Computed values

r2SCAN gives an extra Y atom in OSG (SiCOH) with a CH3:Si ratio of 1:3 (q = +2, ensemble mean over amorphous models, lowest-energy site in each) (remark: this method missed its lab check; the glass is a bond-switching model) a d_min(Y–X), X = any neighbouring atom of 2.14 angstrom.